Computed values

La2CoCu3As4 [P-4m2] by r2SCAN → magnetization M 0.0 Bohr magnetons per atom
YFe4Ga8 [I4/mmm] by r2SCAN → magnetization M 0.0 Bohr magnetons per atom
Eu2Ni12P7 [P-6] by r2SCAN → magnetization M 0.0 Bohr magnetons per atom
Rb2Mo(IO3)6 [R-3] by r2SCAN → magnetization M 0.0 Bohr magnetons per atom